{"compound": "WP2", "space_group": "C2/m", "system": "(110) surface, 8.7 Å film", "method": "HSE06", "remark": "doubtful: it includes the strain energy of another functional's geometry", "surface energy per unit area [J/m²]": 1.53}
{"compound": "MgSrZn", "space_group": "P4/nmm", "system": "(100) facet, 9.0 Å slab", "method": "N12", "remark": "doubtful: it includes the strain energy of another functional's geometry", "surface energy per unit area [J/m²]": 0.72}